Computed values

a regular Hf-O bond near the interface of HfO2/nitrided SiO2 on Si(001) (1.1 Å into the amorphous SiO2 from interface 2, the first interface of SiO2 with HfO2, total charge 0, reaction: Hf-O + H2O → Hf-OH + H-O) was studied in RPBE (remark: one path at one site in one model; not checked against measurements), where its EIS − E(site⁰) − E(H₂O, gas) equals 0.23 eV. a regular Si-O bond near the interface of orthorhombic Hf0.5Zr0.5O2(100) on amorphous SiO2 (0.6 Å into the amorphous SiO2 from interface 1, total charge 0, reaction: among the atoms of Si-O + H2O, a step that breaks Hf-O, Hf-O and O-H and forms Hf-O and O-H) was studied in hybrid DFT (HSE06) (remark: one path at one site in one model; not checked against measurements), where its EIS − E(site⁰) − E(H₂O, gas) equals -0.87 eV and its energy of the final state with respect to the neutral site plus free H₂O equals 0.60 eV.